Computed values

Formula  Symmetry  Case  Method  Remark  Average electron effective mass [m_0]
Zr2AuAg3K4S8  #5  uniaxially strained by +1.6% along [001]  PBEsol  -  0.36
Rb2CuCl3  I4/mmm  -  HSEsol  -  0.45
AgAuS4  #13  -  PBEsol  doubtful: the gap is so narrow that the bands may be inverted  0.26
Ba2BiNbO6  I4/m  -  TASK  -  0.65
Ga4Te2SeS  #160  -  TASK  doubtful  0.25
Na2TlNbO4  I-42m  -1% biaxial strain in the (110) plane  optB86b-vdW  -  0.67
PaRbF6  #67  under an applied pressure of 2.5 GPa  r²SCAN  doubtful  6.68
AlBN2  #25  under an applied pressure of 2 GPa  revTPSS  -  0.46
ZnCd2Mg2Se5  #160  -  SCAN+rVV10  -  0.22
C14H8Hg2I4S6  #2  (001) in-plane biaxial strain of +0.75%  r²SCAN+D3(BJ)  -  2.31
VNbMgO6  #8  -  r²SCAN  doubtful  2.33
Ba3ZnN2O  P4/mmm  -  TASK  -  0.55